First-principles data

Within ωB97X-D3(BJ), the gas-phase reaction Hf(N(CH3)2)3Cp + cyclo[OSiH2OSiH2] → Hf(OSiH2OSiH2(cyclo[CHCHCHCHCH]))(N(CH3)2)3 (second reactant: a molecular model of a siloxane ring of two Si; surface modeled: silica) is found to have a Hf-C distance (broken bond, in the product) of 4.07 Å, a Hf-C Mayer bond order (broken bond, in the product) of 0.02, a Hf-O distance (new bond in the product) of 1.99 Å, a Hf-O Mayer bond order (new bond in the product) of 0.91, a Si-C distance (new bond in the product) of 1.89 Å and a Si-C Mayer bond order (new bond in the product) of 0.90. the gas-phase ligand exchange Hf(N(CH3)2)3Cp + Al(CH3)3 → Hf(N(CH3)2)2(CH3)Cp + Al(N(CH3)2)(CH3)2 was studied in ωB97X-D3(BJ), where its Hf-C distance (new bond in the first product) equals 2.26 Å, its Hf-C Mayer bond order (new bond in the first product) equals 1.06, its Hirshfeld charge on the Hf in the first product equals 0.61 e, its Al-N distance (new bond in the second product) equals 1.78 Å, its Al-N Mayer bond order (new bond in the second product) equals 1.14 and its Hirshfeld charge on the Al in the second product equals 0.57 e.